DFT results

[In(C3H5NO2S)(H2O)4]+ (solvent: water), distorted octahedral, singlet, ligand bound by 1 amine N and 1 thiol S; ligand, in any protonation state: L-cysteinate by ωB97M-V/SMD//B3LYP-D4 with no outer waters => Wiberg bond index (WBI) for In–N(amine) 0.35, Wiberg bond order from In to the ligand's thiol S 0.82, lowest Wiberg index between indium and an aqua ligand 0.27, largest In–water Wiberg bond order 0.29